DFT results

| Formula | Symmetry | System | Method | Result |
|---|---|---|---|---|
| Re | P63/mmc, no. 194 | free-standing 4.02 nm thick (0001) film, thickness of 18 atomic planes | r²SCAN | separation of atomic planes 1 and 2 from the top after relaxation 2.084 Å; separation of atomic planes 2 and 3 from the top after relaxation 2.319 Å; separation of atomic planes 3 and 4 from the top after relaxation 2.162 Å |
| AlSc | Pm-3m, no. 221 | free-standing 0.51 nm thick (100) film, 3 atomic planes, top and bottom surfaces terminated by aluminum | r²SCAN | separation of atomic planes 1 and 2 from the top after relaxation 1.571 Å; separation of atomic planes 2 and 3 from the top after relaxation 1.571 Å |
| IrAl3 | P63/mmc, no. 194 | free-standing 0.43 nm thick (11-20) film, thickness of 2 atomic planes | r²SCAN | separation of atomic planes 1 and 2 from the top after relaxation 2.058 Å |